DFT results

With r2SCAN+rVV10//rev-vdW-DF2, we obtain for Zn(C2H5)2* + MoOF4* → Zn(C2H5)2F* + MoOF3* on Mo(110) (remark: this method puts whole depositions too far uphill; a bond is so stretched that an adsorbate may be little more than its pieces) an energy of reaction with all species adsorbed separately of -0.35 eV.
Calculations on the reaction N-H* + MoO2Cl2 → N-MoO2Cl* + HCl on (3 NH2 + 1 NH3) per 4 top Al atoms on AlN(0001) (simulation cell cross-section 1.00 nm²) with HSE06-D3(BJ)//r2SCAN+rVV10 (remark: not checked against measurements; other bonds change too; the polar slab has an unscreened field) yield an E(separated products) − E(separated reactants) of -0.52 eV.
With optB88-vdW//rev-vdW-DF2, we obtain for the reaction SiH3N(C(CH3)(NCH3))(CH3)* → Me-amd* + SiH3* on Sc/Si-terminated ScSi(010) (axes c < a < b) (Me-amd: N,N'-dimethylacetamidinate) (remark: not checked against measurements; the program warned about an electronic state) an energy of reaction with all species adsorbed separately of -0.95 eV.
With r2SCAN+rVV10//rev-vdW-DF2, we obtain for the reaction CHCHCHCCHO* + O* → CHCHCHCCO* + OH* on the Cu(111) surface (remark: not checked against measurements) an energy of reaction with all species adsorbed separately of -0.17 eV.
Calculations on the reaction SiMe(NMe2)3 → SiC7H21N3(H)* (in which the surface's O-H bond parts, with what it took from the surface in brackets; SiMe(NMe2)3 = tris(dimethylamino)(methyl)silane) on OH-terminated amorphous SiO2 (4.1 OH nm⁻²) (simulation cell cross-section 1.45 nm²) with r2SCAN+rVV10 (remark: not checked against measurements; one patch of a glass that a learned potential made; the reference surface relaxed to a lower form; the slab has a lower form) yield a ΔE_rxn (separated reactants → adsorbed products) of -1.45 eV.
With r2SCAN+rVV10//rev-vdW-DF2, we obtain for the reaction CH3NH* → CH2NH* + H* on Al-terminated Al3Ti(110) (remark: not checked against measurements) an energy of reaction with all species adsorbed separately of 0.94 eV.
Calculations on the reaction P-O + H2O → P-OH + H-O of one molecule with one P-O bond in phosphorus-doped oxide (PSG) with 1 P per 8 Si (Si32P4O74 cell) (at one 1.58 Å bond picked for a low transition state and for a low product, with the attacked P bonded to 4 O, and the leaving O to 1 P and 1 Si at an angle of 147° to the bond) with r2SCAN on r2SCAN+rVV10 geometries (remark: the same calculation in r2SCAN+rVV10 missed its lab check on reaction energies; the glass is a bond-switching model; other bonds change too) yield a net reaction energy E_rxn (reference: molecule in vacuum and empty glass matrix, negative values favorable) of -0.62 eV.
Calculations on the reaction [CH3S]* + MoCl5 → Cl* + [CH3S]MoCl4* at a full inhibitor layer of methanethiol (bound by MeSH → CH3S* + ½ H2; 8.1 per nm²) on clean W(110) (simulation cell cross-section 1.48 nm²) with optB88-vdW//r2SCAN+rVV10 (remark: not checked against measurements; a product has no bond to the surface, and might desorb) yield a ΔE_rxn (separated reactants → adsorbed products) of -1.79 eV and an E(separated products) − E(separated reactants) of 0.03 eV.